r2SCAN predicts that CaMgC3 [Pmn21] has an atomic volume of 15 Å^3/atom.

r2SCAN predicts that ordered K0.5Rb0.5IBr0.5Cl0.5 [P1, #1] (remark: doubtful) has a directionally averaged hole effective mass (harmonic mean) of 2.228 m_0.

r2SCAN+rVV10 predicts that Hf2Cr3Mn [R-3m, #166] (uniaxial strain ∥ [11-20]: +2.4%) has an electronic DOS in a window of about ±0.2 eV centered on the Fermi energy of 0.578 states/eV per atom, a strain energy of 5.402 meV/atom and a σ (uniaxial, tension positive) of 5.069 GPa.

HSE03 gives Ta3Se [Pm-3n, #223] a lowest zone-centre optic mode frequency (negative when imaginary) of 79.04 cm-1.

PBEsol gives Na2Ag2Al [Immm] an atomic volume of 23 Å^3/atom.

PBEsol predicts that NaCdPSe4 [I-4, #82] has an atomic volume of 30 Å^3/atom.

sX-LDA predicts that AgZnAlS3 [Cm, #8] (at the lattice parameters of AgZnGaS3) has a calculated band gap Eg of 2.1 eV.

PBEsol gives CdCo2P2 [I4/mmm] (+1.5% biaxial strain in the (100) plane, other dimensions held) a lowest zone-centre optic mode frequency (negative when imaginary) of 106.4 cm-1.